Computed values

compound, symmetry, system, method, remark, result
Ag2CrO2, "P-3m1, #164", -, Boltzmann equation in r2SCAN, "without scattering by electrons or spins; metallic, and in good metals electrons carry most of the heat; the lattice part leaves out scattering by electrons, so may be too high", ratio of the best direction's lattice thermal conductivity to the worst's at 300 K by the Boltzmann equation in r2SCAN 4.94; lattice thermal conductivity in its worst direction at 300 K by the Boltzmann equation in r2SCAN 3.80 W/(m K); mean lattice thermal conductivity in r2SCAN at 300 K 13.76 W/(m K)
BaGd2O4, "Pnma, #62", -, r2SCAN, -, largest atomic moment 6.85 μB; magnetisation 0.00 T; lead of parallel spins over the best other order -3 meV per magnetic atom
AlGeTe3, "R-3, #148", -, r2SCAN+rVV10, -, bulk modulus 29 GPa
Hf8RuTe6, "Pmmn, #59", -, HSE06, -, computed band gap 0.00 eV
HgCd4Te5, "I-4, #82", (1 3 2) surface plane, r2SCAN, -, surface energy 0.25 J/m2
RuIr2Te6, "C2/m, #12", -, r2SCAN, "without scattering by electrons; metallic, and in good metals electrons carry most of the heat; the lattice part leaves out scattering by electrons, so may be too high", lattice thermal conductivity along a at 300 K by the Boltzmann equation in r2SCAN 10.12 W/(m K); lattice thermal conductivity along b at 300 K by the Boltzmann equation in r2SCAN 24.74 W/(m K); lattice thermal conductivity along c at 300 K by the Boltzmann equation in r2SCAN 7.87 W/(m K); mean lattice thermal conductivity with one isotope of each element at 300 K by the Boltzmann equation in r2SCAN 15.10 W/(m K); lattice thermal conductivity in its best direction at 300 K by the Boltzmann equation in r2SCAN 24.74 W/(m K)
orthorhombic HCl, -, -, BSE on r2SCAN, -, linear dichroism of the Cl K edge 0.46 Mb; depth of the Cl K edge's first peak under the conduction band by the Bethe-Salpeter equation 4.6 eV
CdBe3Se4, "R3m, #160", -, r2SCAN, -, shear modulus 37 GPa; Young's modulus 94 GPa
Pb6WO6(BO3)2, "Cmcm, #63", -, r2SCAN+rVV10, -, shear modulus 16 GPa; Young's modulus 42 GPa
Hf3O, "R-3c, #167", (11-23) surface plane, r2SCAN, -, surface energy 1.99 J/m2
Sm(OH)3, "P6_3/m, #176", (11-20) surface plane, r2SCAN+rVV10, -, surface energy 0.65 J/m2
Ga3O3(PO4), "R3m, #160", -, r2SCANh, -, computed band gap 5.26 eV